DFT results

Zr2Rh2In (space group P4/mbm) / MGGAC / density of states within about 0.2 eV of the Fermi level 0.636 states/eV per atom
ZrRu2Si2 (space group I4/mmm), (100) surface, 4.1 Å film / r2SCAN+SOC / density of states within about 0.2 eV of the Fermi level 0.981 states/eV per atom
Zr4MnRh3 (110) surface (space group P4/mmm), t_film = 11.4 Å / PBEsol / density of states within about 0.2 eV of the Fermi level 0.845 states/eV per atom / spin polarisation near the Fermi level -21.23 % / largest spin moment on one atom 2.348 μB
CaLa2Ni2 (100) surface (space group Cmmm), t_film = 4.1 Å / PBEsol / density of states within about 0.2 eV of the Fermi level 0.890 states/eV per atom
titanium trialuminide (TiAl3), (111)-oriented film, thickness ≈ 9 Å / v2-sregTM / density of states within about 0.2 eV of the Fermi level 0.406 states/eV per atom
CdNiF4, (010)-oriented film, thickness ≈ 10 Å, indexed as {110} in the underlying tetragonal cell, Br substituted for the outermost F / LDA / density of states within about 0.2 eV of the Fermi level 0.141 states/eV per atom / spin polarisation near the Fermi level -36.48 % / largest spin moment on one atom 1.635 μB
Mg4Rh2Ag3 (0001) surface (space group P-3m1), t_film = 8.4 Å / LDA / density of states within about 0.2 eV of the Fermi level 0.387 states/eV per atom
Ti2CoGa (space group P4/mmm) / AM05 / density of states within about 0.2 eV of the Fermi level 1.169 states/eV per atom / mean Fermi velocity 1.992 10⁵ m/s
MgZr2 (10-11) surface (space group C2/m), t_film = 13.7 Å / r2SCAN+SOC / density of states within about 0.2 eV of the Fermi level 0.839 states/eV per atom
TiVO4 (001) surface (space group Pmma), t_film = 9.4 Å / LDA / density of states within about 0.2 eV of the Fermi level 0.455 states/eV per atom / spin polarisation near the Fermi level 91.57 % / largest spin moment on one atom 0.938 μB
AgAl3 (100) surface (space group Pmmn), t_film = 8.7 Å / r²SCAN / density of states within about 0.2 eV of the Fermi level 0.359 states/eV per atom
Au5In2Sb2 (11-20) surface (space group P-3m1), t_film = 6.1 Å / HSE06 / density of states within about 0.2 eV of the Fermi level 0.305 states/eV per atom
FeCo3Pd3 (space group Imm2) / LDA / density of states within about 0.2 eV of the Fermi level 0.868 states/eV per atom / spin polarisation near the Fermi level -67.33 % / largest spin moment on one atom 2.829 μB
Yb3Co (100) surface (space group Pnma), t_film = 7.1 Å / r2SCAN+rVV10 / density of states within about 0.2 eV of the Fermi level 8.061 states/eV per atom
BaGa2Ge2 (100) surface (space group I4/mmm), t_film = 13.4 Å / HSE12s (remark: doubtful) / density of states within about 0.2 eV of the Fermi level 0.389 states/eV per atom
LaNiCuSi2 (100) surface (space group P4/nmm), t_film = 6.1 Å / HSE06 / density of states within about 0.2 eV of the Fermi level 0.461 states/eV per atom
MoCr4 (101) surface (space group I4/m), t_film = 10.6 Å / r²SCAN / density of states within about 0.2 eV of the Fermi level 0.896 states/eV per atom
NbW4Mo (010) surface (space group Amm2), t_film = 6.3 Å / r²SCAN (remark: doubtful: the cells may differ in a second way, such as a distortion that only some of them made, so their differences needn't come from the stated change) / density of states within about 0.2 eV of the Fermi level 0.839 states/eV per atom
NbNiB2 (001) surface (space group Pnma), t_film = 4.1 Å / r2SCAN+rVV10 / density of states within about 0.2 eV of the Fermi level 0.581 states/eV per atom
Zr3Fe2Cu (space group P4/mmm) / WC / density of states within about 0.2 eV of the Fermi level 0.742 states/eV per atom
ScNi5Al4 (space group P4/mmm) / SG4 / density of states within about 0.2 eV of the Fermi level 0.495 states/eV per atom
iridium monosilicide (IrSi) (space group P21/c) / BEEF-vdW / density of states within about 0.2 eV of the Fermi level 0.107 states/eV per atom
YPtGa4 (110) surface (space group Cmcm), t_film = 8.1 Å / GAM / density of states within about 0.2 eV of the Fermi level 0.500 states/eV per atom
V5Ir (100) surface (space group Cmmm), t_film = 4.3 Å / r²SCAN / density of states within about 0.2 eV of the Fermi level 1.301 states/eV per atom
Mg6Ir2Rh (space group P-3m1) / HSE06 / density of states within about 0.2 eV of the Fermi level 0.262 states/eV per atom
Y2PdGe (010) surface (space group Amm2), t_film = 7.7 Å / HSE06 / density of states within about 0.2 eV of the Fermi level 0.445 states/eV per atom
TaMo3C2N2 (space group P-6m2) / HSE06 / density of states within about 0.2 eV of the Fermi level 0.192 states/eV per atom
Nb3Au (110) surface (space group P4/mmm), t_film = 4.8 Å / v2-sregTM (remark: doubtful) / density of states within about 0.2 eV of the Fermi level 1.133 states/eV per atom
Nb2IrPdSi2 (space group Pmc21), (010) surface, 14.6 Å film / HSE06 / density of states within about 0.2 eV of the Fermi level 0.471 states/eV per atom
TaW3, (010)-oriented film, thickness ≈ 9 Å, indexed as {110} in the underlying cubic cell, Mo substituted for the outermost Ta / HSE06 (remark: doubtful) / density of states within about 0.2 eV of the Fermi level 0.544 states/eV per atom
AuAgSn2 (001) surface (space group P21/m), t_film = 14.1 Å / PBEsol (remark: doubtful) / density of states within about 0.2 eV of the Fermi level 0.359 states/eV per atom
Ti2Al (10-10) surface (space group P63/mmc), t_film = 3.9 Å / HSE06 / density of states within about 0.2 eV of the Fermi level 1.281 states/eV per atom